## non-crystalline In–Ga–Zn oxide with [In]:[Ga]:[Zn] = 1:3:6, Ga atom (neighbours O at 1.80, 1.83 and 1.85 Å; H at 1.66 Å; nearest metal Zn at 3.09 Å; 1.66 Å from the defect) at an O vacancy holding two H (charge 0; as two H on metals; the missing O was bonded to 1 In, 1 Ga and 2 Zn; nearest metals Ga at 1.8 Å, Zn at 1.8 Å, Zn at 2.5 Å, In at 2.9 Å and Zn at 3.5 Å)
HSE06 on r²SCAN geometries results
remark: such values missed their lab check; a learned potential made the glass; includes a lasting rearrangement of the glass
C_Q (e²qQ/h) of ⁷¹Ga: 18.0 MHz
electric field gradient asymmetry parameter: 0.55

## a-InGaZnO4 obtained at a quenching rate of 270 K ps⁻¹, Ga atom (bonded to 4 O; 3.95 Å from the defect) at interstitial H (charge -1; as H on metal; nearest metals Ga at 1.7 Å, Ga at 1.8 Å, Ga at 2.5 Å, In at 2.8 Å and Ga at 3.2 Å)
r2SCAN meta-GGA results
remark: such values missed their lab check; a learned potential made the glass; usually not the lowest form at this charge; includes a lasting rearrangement of the glass
C_Q (e²qQ/h) of ⁷¹Ga: 21.0 MHz
electric field gradient asymmetry parameter: 0.65

## Ga2O3 with an amorphous structure, Ga atom (bonded to 5 O at 1.80 to 2.22 Å), quenched structure 3, no defects
r2SCAN meta-GGA results
remark: such values missed their lab check; a learned potential made the glass
C_Q (e²qQ/h) of ⁷¹Ga: 23.8 MHz
electric field gradient asymmetry parameter: 0.36

## non-crystalline In–Ga–Zn oxide with [In]:[Ga]:[Zn] = 1:2:1, Ga atom (bonded to 4 O; 3.94 Å from the defect) at an O vacancy (charge +2; the missing O was bonded to 2 In and 1 Ga; nearest metals Ga at 2.0 Å, In at 2.0 Å, In at 2.9 Å, In at 3.4 Å and Ga at 3.5 Å)
LAK on r²SCAN geometries results
remark: such values missed their lab check; a learned potential made the glass; includes a lasting rearrangement of the glass
C_Q (e²qQ/h) of ⁷¹Ga: 6.8 MHz

## amorphous InGaO_x (In/Ga = 1/1), Ga atom (bonded to 4 O at 1.82 to 1.92 Å), quenched structure 2, no defects
r2SCAN meta-GGA results
remark: such values missed their lab check; a learned potential made the glass
C_Q (e²qQ/h) of ⁷¹Ga: 18.0 MHz
electric field gradient asymmetry parameter: 0.11

## amorphous Ga-Zn oxide (Ga:Zn = 2:1), Ga atom (bonded to 5 O at 1.87 to 2.02 Å), defect-free, quenched sample 2
r²SCAN with semicore states results
remark: such values missed their lab check; a learned potential made the glass
C_Q (e²qQ/h) of ⁷¹Ga: -10.8 MHz

## amorphous Ga-Zn oxide (Ga:Zn = 1:1), Ga atom (bonded to 4 O; 3.21 Å from the defect) at an O vacancy (charge +2; the missing O was bonded to 1 Ga and 3 Zn; nearest metals Ga at 2.1 Å, Zn at 2.2 Å, Zn at 2.2 Å, Zn at 2.2 Å and Ga at 3.0 Å)
r2SCAN meta-GGA results
remark: such values missed their lab check; a learned potential made the glass; includes a lasting rearrangement of the glass; the sign means little, as η is near 1
C_Q (e²qQ/h) of ⁷¹Ga: -17.0 MHz
electric field gradient asymmetry parameter: 0.97

## amorphous In-Ga oxide (In:Ga = 3:1), Ga atom (bonded to 5 O at 1.89 to 2.00 Å), defect-free, quenched sample 1
r²SCAN with semicore states results
remark: such values missed their lab check; a learned potential made the glass; the sign means little, as η is near 1
C_Q (e²qQ/h) of ⁷¹Ga: 25.8 MHz

## non-crystalline In–Ga–Zn oxide with [In]:[Ga]:[Zn] = 1:1:4, Ga atom (with a share of the trapped electrons; neighbours O at 1.88, 1.90 and 1.92 Å; nearest metal In at 2.58 Å; 1.55 Å from the defect) at an O vacancy holding one H (charge -1; as H on metal; the missing O was bonded to 1 In and 3 Zn; nearest metals Ga at 1.5 Å, In at 1.8 Å, Zn at 2.5 Å, Zn at 2.6 Å and Zn at 3.3 Å)
r2SCAN meta-GGA results
remark: such values missed their lab check; a learned potential made the glass; metals trap two of the electrons, and in HSE06 such forms are almost never as stable as charge +1
C_Q (e²qQ/h) of ⁷¹Ga: -21.9 MHz
electric field gradient asymmetry parameter: 0.71

## non-crystalline In–Ga–Zn oxide with [In]:[Ga]:[Zn] = 2:2:1, Ga atom (bonded to 4 O; 3.87 Å from the defect) at interstitial H (charge -1; as H on metal; nearest metals In at 1.7 Å, In at 3.1 Å, In at 3.2 Å, Ga at 3.4 Å and Ga at 3.5 Å)
r2SCAN meta-GGA results
remark: such values missed their lab check; a learned potential made the glass; usually not the lowest form at this charge; includes a lasting rearrangement of the glass
C_Q (e²qQ/h) of ⁷¹Ga: -12.5 MHz
electric field gradient asymmetry parameter: 0.36

## amorphous In-Ga-Zn oxide (In:Ga:Zn = 2:1:1), Ga atom (neighbours O at 1.82, 1.85 and 1.92 Å; H at 1.61 Å; nearest metal Zn at 2.79 Å; 1.61 Å from the defect) at an O vacancy holding one H (charge +1; as H on metal; the missing O was bonded to 1 Ga and 2 Zn; nearest metals Ga at 1.9 Å, Zn at 2.0 Å, Zn at 2.8 Å, Zn at 3.0 Å and Zn at 3.3 Å)
r2SCAN meta-GGA results
remark: such values missed their lab check; a learned potential made the glass
C_Q (e²qQ/h) of ⁷¹Ga: 18.7 MHz
electric field gradient asymmetry parameter: 0.17

## amorphous InGaO_x (In/Ga = 1/5), Ga atom (bonded to 5 O; 3.05 Å from the defect) at an O vacancy holding two H (charge +2; as one H on metal and a hydroxyl; the missing O was bonded to 1 In and 3 Ga; nearest metals Ga at 1.9 Å, Ga at 2.2 Å, Ga at 2.3 Å, In at 2.5 Å and Ga at 3.6 Å)
r2SCAN meta-GGA results
remark: such values missed their lab check; a learned potential made the glass; the sign means little, as η is near 1
C_Q (e²qQ/h) of ⁷¹Ga: 16.7 MHz
electric field gradient asymmetry parameter: 0.96

## non-crystalline In–Ga–Zn oxide with [In]:[Ga]:[Zn] = 1:1:2, Ga atom (bonded to 4 O; 3.63 Å from the defect) at an O vacancy holding one H (charge +1; as H on metal; the missing O was bonded to 1 In, 1 Ga and 2 Zn; nearest metals Zn at 2.0 Å, Zn at 2.0 Å, In at 2.2 Å, Ga at 2.5 Å and Zn at 3.4 Å)
r2SCAN meta-GGA results
remark: such values missed their lab check; a learned potential made the glass
C_Q (e²qQ/h) of ⁷¹Ga: 11.1 MHz
electric field gradient asymmetry parameter: 0.84

## amorphous In-Ga-Zn oxide (In:Ga:Zn = 1:3:2), Ga atom (neighbours O at 1.85, 1.89, 1.97 and 2.20 Å; H at 1.71 Å; nearest metal Ga at 2.82 Å; 1.71 Å from the defect) at an O vacancy holding one H (charge +1; as H on metal; the missing O was bonded to 1 In, 1 Ga and 1 Zn; nearest metals Zn at 1.7 Å, Ga at 2.0 Å, In at 2.6 Å, Ga at 3.1 Å and Ga at 3.2 Å)
LAK on r²SCAN geometries results
remark: such values missed their lab check; a learned potential made the glass
C_Q (e²qQ/h) of ⁷¹Ga: 19.4 MHz
electric field gradient asymmetry parameter: 0.48

## non-crystalline In–Ga–Zn oxide with [In]:[Ga]:[Zn] = 5:1:3, Ga atom (neighbours O at 1.89, 1.91, 2.00 and 2.03 Å; H at 1.73 Å; nearest metal In at 3.08 Å; 1.73 Å from the defect) at an O vacancy holding two H (charge +2; as one H on metal and a hydroxyl; the missing O was bonded to 3 In and 1 Ga; nearest metals Ga at 1.8 Å, In at 2.3 Å, In at 2.3 Å, In at 2.3 Å and In at 3.5 Å)
r2SCAN meta-GGA results
remark: such values missed their lab check; a learned potential made the glass
C_Q (e²qQ/h) of ⁷¹Ga: -24.6 MHz
electric field gradient asymmetry parameter: 0.77

## amorphous InGaO_x (In/Ga = 2/1), Ga atom (bonded to 5 O; 3.33 Å from the defect) at an O vacancy holding one H (charge +1; as H on metal; the missing O was bonded to 2 In and 1 Ga; nearest metals In at 1.9 Å, In at 2.1 Å, Ga at 2.6 Å, Ga at 3.1 Å and Ga at 3.3 Å)
HSE06 on r²SCAN geometries results
remark: such values missed their lab check; a learned potential made the glass
C_Q (e²qQ/h) of ⁷¹Ga: -24.5 MHz